Crystal  Symmetry  Functional  Computed band gap Eg [eV]
CaAuAs  P6₃/mmc, no. 194  PBE0  0.5
SnGe₂C₂  R3m, no. 160  DFT (PBE)  0.0